Calculated properties

Q: What does DFT-PBE give for Ca2ZrTiO6 [I4/m]?
A: The volume is 12.4 Å³/atom.

Q: What does DFT-PBE give for Ba2LaTaO6 [P4/mmm]?
A: The volume is 17.0 Å³/atom.